Calculated properties

rev-vdW-DF2 run on splitting of surface-bound Ta(CO)2 into surface-bound Ta(CO) and CO on the nitrogen-terminated (10-11) face of the epsilon phase of TaN finished: Ta-C distance in the transition state (breaking bond) = 3.21 Å, magnitude of the transition state's imaginary frequency (rigid slab) = 61 cm-1, net Bader charge on the adsorbate in the transition state = -0.59 e, zero-point correction to the forward barrier = 0.01 eV